Computed values

When Zn2Cd4SeTe5 (space group Pmm2, No. 25) is calculated with DFT-r2SCAN, the unit cell dimension a is 4.472 Å, the b-axis lattice constant is 4.474 Å, the c is 19.10 Å, the crystallographic density Dx is 5.637 g/cm³, the average nearest-neighbor distance is 2.710 Å and the distance from cadmium to the closest atom in its first coordination shell is 2.681 Å. When Sr3AsBi (space group Pm-3m) is calculated with CHGNet 0.3.0 (machine-learned potential), the longitudinal wave speed cL in a polycrystal is 2.950 km s⁻¹, the polycrystalline transverse sound velocity is 1.481 km s⁻¹ and the elastic Debye temperature θD is 145.1 K. When rhombohedral BaTiO3 (space group R3m) is calculated with rigid-ion Morse (force field), the energy difference ΔE with respect to the Pm-3m phase is 0.00 meV atom⁻¹. When InGaSeTe (space group R3m) (+1.5% biaxial strain in the (0001) plane) is calculated with DFT (LDA) (remark: without LO-TO splitting), the ω_max(Γ) is 253 cm⁻¹. When SnCdSe2 (space group P4/mmm) (+1.2% uniaxial strain along [001]) is calculated with DFT-r2SCAN, the electronic density of states near the Fermi level (within about 0.2 eV) is 0.174 states/eV per atom, the strain-induced change in total energy is 1.114 meV atom⁻¹ and the uniaxial stress σ (positive in tension) is 1.285 GPa. We ran SevenNet-0 (machine-learned potential) on SiGe3C4 (space group P-43m, No. 215) (+2% uniaxial deformation along [001]) and found that its strain-induced change in total energy is 2.830 meV atom⁻¹ and its uniaxial stress σ (positive in tension) is 3.893 GPa. In experiments on unstrained RbCl (Fm-3m), the electron mass is 1.03 m_e (polaron mass, cyclotron resonance). We ran DFT-PBEsol on RbCl (space group Fm-3m, No. 225) (same cell size and shape as KCl) and found that its electron effective mass is 0.39 m₀. When double perovskite Cs2KInF6 is calculated with GLLB-SC, the electron effective mass is 0.82 m₀. When InAlAs2 (space group P-3m1, No. 164) is calculated with DFT-PBEsol (remark: without LO-TO splitting), the ω_max(Γ) is 251 cm⁻¹. We ran PBE+D3(BJ) on MoReSe4 (space group P-6m2, No. 187) and found that its volume per atom is 19.4 Å3/atom. When YLuAl2O6 (space group I-42m, No. 121) (at p = 10 GPa) is calculated with DFT-PBE, the volume per atom is 9.7 Å3/atom. We ran DFT-PBE on Ge3Si3N8 (space group R-3m, No. 166) ((0001)-plane biaxial strain: +0.5%) and found that its volume per atom is 9.4 Å3/atom. We ran DFT-PBEsol on VMo3 (space group Cmmm, No. 65) and found that its unit cell dimension a is 3.095 Å, its b-axis lattice constant is 4.415 Å, its c is 8.637 Å, its crystallographic density Dx is 9.531 g/cm³ and its average nearest-neighbor distance is 2.629 Å. When Au3In4Sn2 (space group P-3m1, No. 164) ([0001] axis strained by +2.25%, remaining dimensions unchanged) is calculated with DFT-PBEsol, the electronic density of states near the Fermi level (within about 0.2 eV) is 0.371 states/eV per atom, the strain-induced change in total energy is 4.126 meV atom⁻¹ and the uniaxial stress σ (positive in tension) is 2.378 GPa. We ran DFT-PBE on SnSi3C4 (space group P3m1, No. 156) ((0001)-plane biaxial strain: +0.75%) and found that its strain-induced change in total energy is 1.867 meV atom⁻¹ and its average in-plane stress (σxx + σyy)/2 (tensile > 0) is 3.400 GPa. When ScAg4 (space group I4/m) is calculated with DFT (LDA), the heat of formation is -0.26 eV/atom.